First-principles data

Task: estimate the DFT (r2SCAN) result for RhSbO4 (Pnc2).
Answer: average volume per atom 11.0 A^3/atom

Q: What does r²SCAN+rVV10 give for Ag₂TlCsTe₂ (P-3m1)?
A: The average volume per atom is 32.7 A^3/atom.